Simulation summary

## KLiSnN2 (P-4m2)
PET-OMat-S (machine-learned potential) results
Voigt–Reuss–Hill shear modulus: 21.27 GPa
isotropic Young's modulus in the Voigt–Reuss–Hill (VRH) scheme: 56.16 GPa
elastic stiffness constant C11: 120.9 GPa
elastic stiffness constant C12: 32.35 GPa
elastic stiffness constant C13: 23.94 GPa
elastic stiffness constant C33: 78.39 GPa

## SnPtSe4, ultrathin sheet, in-plane uniaxial ε = +1.2%, ⊥ shortest lattice translation
DFT-PBE results
valence band maximum below the vacuum level: 5.49 eV

## PtNi5Si3 (Amm2), +2.4% equibiaxial strain in (001)
DFT-PBEsol results
V/N: 11.8 Å^3/atom

## Na2Ca3Te4 (P-43m)
PET-OMAD-S (machine-learned potential) results
remark: without LO-TO splitting
highest optical phonon frequency at Γ: 226 1/cm

## ordered Hf0.25Zr0.75S2 (Pmm2)
DFT-PBE results
electron band mass: 0.19 mₑ

## Ba2AlNbO6 (barium aluminum niobate) (P4/mmm)
DFT-PBE results
remark: doubtful
average ε_∞: 5.263
orientationally averaged refractive index in the long-wavelength limit: 2.294

## alpha-nickel(II) sulfide (P63/mmc), (0001) plane strained biaxially by +2%, remaining dimensions unchanged
DFT-PBEsol results
lowest ω_opt(Γ) (< 0 if imaginary): 64.00 1/cm

## TaWS2Te2 (P-6m2)
PBE+D3(BJ) results
V/N: 21.1 Å^3/atom

## ZrO2 (Pbcn)
DFT-PBE results
density: 5.405 g/cm3
mean nearest-neighbour (NN) spacing: 2.049 Å
a: 4.977 Å
b: 5.785 Å
c-axis lattice parameter: 5.260 Å
mean Zr-site bond distance (CN = 6): 2.118 Å
expt.: ZrO2 (phase not stated): density 6.1 g/cm³ (ceramic, approximate value)

## TaMo2ReS8 (Pmm2), -0.5% equibiaxial strain in (010)
r²SCAN+D3(BJ) results
longest S bond length in the first coordination shell: 2.433 Å
strain along the (010) plane normal: 0.051 %

## Ba3HfTi2O9 (Pmm2), +0.8% equibiaxial strain in (001)
DFT (r2SCAN) results
remark: doubtful
directionally averaged hole effective mass (harmonic mean): 1.296 mₑ

## GaBP2 (R3m), -0.8% equibiaxial strain in (0001)
DFT-PBE results
V/N: 15.9 Å^3/atom